Simulation summary

formula  symmetry  case  method  remark  formation enthalpy [eV/atom]
Pb2TeO5  C2/c  -  MACE-MPA-0 (machine-learned potential)  -  -1.30
Al3P2As  I-4m2  -  DFT (r2SCAN)  -  -0.70
HfMoN  P3m1  -  TPSS  -  -0.81
CoBe2O3F  R-3c  -  PBE+U  -  -2.41
GaInZn3O6  R3m  -  DFT-LDA  doubtful: it includes the strain energy of another functional's geometry  -1.62
Sn3TeSe3S2  R3  -  PET-OMAD-S (machine-learned potential)  -  -0.32
ScBN2  Pmmn  -  MACE-MPA-0 (machine-learned potential)  doubtful: it relaxed to a cell whose proportions differ from the given one's by over 8%  -0.84
AlSc5N6  C2/m  -  DFT (PBEsol)  -  -1.92
NbKSe3  R3m  -  DFT (r2SCAN)  -  -0.97
ordered GaTe0.25Se0.5S0.25  P3m1  P3m1 order with 25% unlike pairs  SevenNet-0+D3(BJ) (machine-learned potential)  -  -0.52
InLu3N4  C2/c  -  r2SCAN+rVV10  doubtful: it includes the strain energy of another functional's geometry  -1.61
Tb2Mn3Zn9  Cmcm  -  DFT (PBE)  -  -0.12